* Cu2CdSiS4 (space group I-42m), (100)-oriented surface, 10.8 Å film: r2SCAN+SOC surface energy 0.9 J/m^2